Computed values

Q: What does r2SCAN+rVV10//rev-vdW-DF2 give for the Ni(CO)4–NiSi(010) adsorption system (nickel/silicon surface termination, Miller indices in the b < a < c setting) (remark: the same calculation in rev-vdW-DF2 missed its lab check)?
A: The binding energy to the surface (negative if bound) is -1.94 eV and the formation energy referenced to solid Ni and gas-phase CH4, H2O and H2 is 7.37 eV.